Computed values

According to r²SCAN+rVV10, Ca3Bi2Te6 (R-3m, No. 166) has a mean free path above which phonons carry half of the heat at room temperature (Boltzmann transport, r²SCAN) of 26.7 nm, an isotope-pure κph at room temperature, averaged over directions (BTE, r2SCAN) of 1.97 W/m·K and a proportion of heat-carrying phonon scattering due to four-phonon interactions in an r2SCAN BTE calculation at room temperature of 9.7 %. According to r²SCAN, Ru2TiGe (P4/mmm, No. 123) has a mean free path above which phonons carry half of the heat at room temperature (Boltzmann transport, r²SCAN) of 15.9 nm, a proportion of heat-carrying phonon scattering due to four-phonon interactions in an r2SCAN BTE calculation at room temperature of 10.0 % and a r2SCAN gain in phonon thermal conductivity at room temperature with all elements monoisotopic of 15.8 %. At the r²SCAN+rVV10 level, Pb15TiO17 (Pmm2) shows a mean free path above which phonons carry half of the heat at room temperature (Boltzmann transport, r²SCAN) of 22.9 nm, an isotope-pure κph at room temperature, averaged over directions (BTE, r2SCAN) of 3.71 W/m·K and a proportion of heat-carrying phonon scattering due to four-phonon interactions in an r2SCAN BTE calculation at room temperature of 9.4 %. At the r²SCAN+rVV10 level, Rb2Tl2HgMn5Te8 (Pba2, No. 32) shows a mean free path above which phonons carry half of the heat at room temperature (Boltzmann transport, r²SCAN) of 3.5 nm and a proportion of heat-carrying phonon scattering due to four-phonon interactions in an r2SCAN BTE calculation at room temperature of 27.3 %. At the r²SCAN level, MnGeO4 (Pmmm, No. 47) shows a mean free path above which phonons carry half of the heat at room temperature (Boltzmann transport, r²SCAN) of 69.0 nm and a proportion of heat-carrying phonon scattering due to four-phonon interactions in an r2SCAN BTE calculation at room temperature of 2.9 %. At the r²SCAN level, YWB4 (P6/mmm, No. 191) shows a mean free path above which phonons carry half of the heat at room temperature (Boltzmann transport, r²SCAN) of 63.1 nm and a proportion of heat-carrying phonon scattering due to four-phonon interactions in an r2SCAN BTE calculation at room temperature of 8.0 %. At the r²SCAN level, chalcopyrite-type CuFeSe2 shows a mean free path above which phonons carry half of the heat at room temperature (Boltzmann transport, r²SCAN) of 256.7 nm and a 4-phonon to total scattering rate ratio τ_4ph⁻¹/τ_tot⁻¹ for heat-carrying modes at room temperature (r2SCAN) of 21 %. At the r²SCAN level, VSe (P6_3/mmc, No. 194) shows a mean free path above which phonons carry half of the heat at room temperature (Boltzmann transport, r²SCAN) of 24.0 nm and a proportion of heat-carrying phonon scattering due to four-phonon interactions in an r2SCAN BTE calculation at room temperature of 10.5 %.